Computed values

Q: What does r²SCAN give for CuSc3O in Pm-3m, no. 221?
A: The formation energy is -1.4 eV atom⁻¹.

Q: What does r²SCAN give for AlPdCsF6 in Pnma, no. 62?
A: The formation energy is -2.9 eV atom⁻¹.

Task: estimate the r²SCAN result for Hf3N in P6322, no. 182.
Answer: formation energy -1.1 eV atom⁻¹

Task: estimate the r²SCAN result for SnPd4Mg in C2/m, no. 12.
Answer: formation energy -0.5 eV atom⁻¹

Q: What does r2SCAN+rVV10 give for Eu(H2SO4)2(HSO4)2 in P-1?
A: The formation energy is -1.5 eV atom⁻¹.

Q: What does r²SCAN give for SnScCuSe3 in P21/m, no. 11?
A: The formation energy is -1.0 eV atom⁻¹.

Q: What does r²SCAN give for Sn2AuCuSr in I-4m2, no. 119?
A: The formation energy is -0.4 eV atom⁻¹.

Q: What does r2SCAN+rVV10 give for Rb2TiTeSeS in C2/m?
A: The formation energy is -1.4 eV atom⁻¹.

Task: estimate the r²SCAN result for Rh7Mg4Sb6 in Im-3m, no. 229.
Answer: formation energy -0.6 eV atom⁻¹

Task: estimate the r²SCAN result for FeLaSb2 in Pmma, no. 51.
Answer: formation energy -0.7 eV atom⁻¹

Task: estimate the r²SCAN result for Zn2CuBa in R3m, no. 160.
Answer: formation energy -0.2 eV atom⁻¹

Task: estimate the r²SCAN result for Zn9Ag2Cu in P-1, no. 2.
Answer: formation energy 0.0 eV atom⁻¹

Task: estimate the r²SCAN result for Ni17Ca2 in R-3m, no. 166.
Answer: formation energy 0.0 eV atom⁻¹

Q: What does r2SCAN+rVV10 give for C16H10AuN6NaS6 in P21/c, no. 14?
A: The formation energy is 0.0 eV atom⁻¹.

Task: estimate the r2SCAN+rVV10 result for AlSHSe in Cm, no. 8.
Answer: formation energy -0.7 eV atom⁻¹

Task: estimate the r2SCAN+U+rVV10 result for CuAgBr4 in C2/c, no. 15.
Answer: formation energy -0.4 eV atom⁻¹